We ran vdW-DF2 on tetragonal BiZrLa (space group P4/nmm) and found that its near-Fermi-level density of states (DOS, window half-width ≈ 0.2 eV) is 1.109 states/eV per atom.
We ran r2SCAN on hexagonal Pt$_3$Nb (space group P6$_3$/mmc) and found that its near-Fermi-level density of states (DOS, window half-width ≈ 0.2 eV) is 0.578 states/eV per atom.